Calculated properties

PET-MAD-S 1.6+D3(BJ) (machine-learned potential) run on Hf₃S₂Se₂Te₂ (C2, No. 5), 2D sheet, 1 ML finished: formation energy = -1.39 eV/atom